crystal & symmetry & theory & result \\
\hline
monoclinic La6Tl4AlGa & C2/m & r2SCAN meta-GGA & near-Fermi-level density of states (DOS, window half-width ≈ 0.4 eV) 0.705 states/eV per atom; maximum phonon frequency at Γ (simulation cell) 189.0 cm^-1; La3Tl2Ga–La3Tl2Al mixing energy (P-3m1 endmembers as reference) -0.368 meV per atom \\
orthorhombic Ti2Nb2SeS & Imma & BEEF-vdW & near-Fermi-level density of states (DOS, window half-width ≈ 0.4 eV) 0.668 states/eV per atom \\
orthorhombic AuCu4InSn2 & Pmm2 & r2SCAN+SOC & near-Fermi-level density of states (DOS, window half-width ≈ 0.4 eV) 0.398 states/eV per atom \\
α-Ti & P63/mmc & rMS-RPBEl & near-Fermi-level density of states (DOS, window half-width ≈ 0.4 eV) 1.219 states/eV per atom \\
Pd4ZnCuAl2 & Cmmm & r2SCAN meta-GGA & near-Fermi-level density of states (DOS, window half-width ≈ 0.4 eV) 0.321 states/eV per atom; maximum phonon frequency at Γ (simulation cell) 292.3 cm^-1; Pd2CuAl–Pd2ZnAl mixing energy (I4/mmm endmembers as reference) 5.280 meV per atom \\
monoclinic ordered InP0.5Sb0.5 & C2/m & r2SCAN meta-GGA & near-Fermi-level density of states (DOS, window half-width ≈ 0.4 eV) 0.425 states/eV per atom; maximum phonon frequency at Γ (simulation cell) 230.9 cm^-1 \\
monoclinic RhPt2Cd & C2/m & HSEsol & near-Fermi-level density of states (DOS, window half-width ≈ 0.4 eV) 0.601 states/eV per atom \\
orthorhombic Ni5AuAg2 & Fmm2 & r2SCAN meta-GGA & near-Fermi-level density of states (DOS, window half-width ≈ 0.4 eV) 1.021 states/eV per atom; spin polarization near the Fermi level -68.34 %; largest single-site spin moment (m_max) 0.713 μ_B \\